Simulation summary

Calculations on CdO (space group P63/mmc, no. 194) with r2SCAN yield a density of 8.106 g/cm³, a mean distance to the nearest neighbour of 2.364 Å, a lattice constant a of 3.244 Å, a lattice constant c of 5.774 Å and a mean distance from the Cd site to its 6 nearest neighbours of 2.364 Å. As measured, CdO (rock-salt, Fm-3m) has a density of 8.15 g/cm³.
With r2SCAN, we obtain for PtCo2Ni2Si10 (space group R3m, no. 160) a density of 5.930 g/cm³, a mean distance to the nearest neighbour of 2.298 Å, a lattice constant a of 3.814 Å, a lattice constant c of 47.42 Å and a mean distance from the Pt site to its 8 nearest neighbours of 2.465 Å.
Calculations on HfV3C3Si (space group R3m, no. 160) with r2SCAN yield a density of 7.341 g/cm³, a mean distance to the nearest neighbour of 2.141 Å, a lattice constant a of 3.015 Å, a lattice constant c of 34.08 Å and a mean distance from the V site to its first shell of neighbours of 2.063 Å.
Calculations on ordered Si0.8Ge0.2S0.2Se1.8 (space group Cm, no. 8) with r2SCAN+D3(BJ) yield a density of 4.780 g/cm³, a mean distance to the nearest neighbour of 2.435 Å, a lattice constant a of 21.86 Å, a lattice constant b of 3.481 Å, a lattice constant c of 8.606 Å and a β of the conventional cell of 100.2 °.
Calculations on FeAu4Cu3 (space group Pmmm, no. 47) with r2SCAN yield a density of 14.56 g/cm³, a mean distance to the nearest neighbour of 2.681 Å, a lattice constant a of 2.781 Å, a lattice constant b of 4.606 Å, a lattice constant c of 9.205 Å and a mean distance from the Fe site to its 12 nearest neighbours of 2.807 Å.
Calculations on TiSe2 (space group P63mc, no. 186) (pressure: 4 GPa) with r2SCAN+D3(BJ) yield a density of 5.600 g/cm³, a mean distance to the nearest neighbour of 2.520 Å and a shortest distance from Ti to another atom of 2.517 Å. Experimentally, TiSe2 (hexagonal, P-3m1) at ambient pressure has a density of 5.26 g/cm³.
With r2SCAN+rVV10, we obtain for Hf2NbS5Te (space group P3m1) a density of 6.040 g/cm³, a mean distance to the nearest neighbour of 2.557 Å, a lattice constant a of 3.589 Å, a lattice constant c of 18.18 Å and a mean distance from the Nb site to its 6 nearest neighbours of 2.522 Å.
Calculations on Zr2MnFeIr2Al2 (space group P-4m2, no. 115) with PBEsol yield a density of 10.37 g/cm³, a mean distance to the nearest neighbour of 2.667 Å, a lattice constant a of 4.363 Å, a lattice constant c of 6.156 Å and a mean distance from the Zr site to its 8 nearest neighbours of 2.670 Å.